DFT results

At the PET-OMAD-S (machine-learned potential) level, I3 Sb1 Zn3 (Pm) shows a bulk modulus K of 20 GPa.
At the SevenNet-l3i5 (machine-learned potential) level, Mg1 Pb1 Se6 Sn4 (P2/m) shows a bulk modulus K of 49 GPa.
At the DFT-PBEsol level, Ir10CoNi (I4/mmm) shows a bulk modulus K of 352 GPa.
According to DFT-PBEsol, La2 Mg1 O6 Ti1 (C2/m) has a bulk modulus K of 160 GPa.
According to DFT-HSE06, Al1 Co2 Cu1 (Fm3̄m) (remark: doubtful) has a bulk modulus K of 117 GPa.
According to DFT-HSE06, Sc3 Se1 Te2 (P3̄m1) has a bulk modulus K of 73 GPa.
At the DFT-PBEsol level, C1 Mg1 Ni2 Rh1 (P4/mmm) shows a bulk modulus K of 203 GPa.
At the DFT-PBEsol level, Al2 C4 Mo3 Ta3 (P3m1) shows a bulk modulus K of 232 GPa.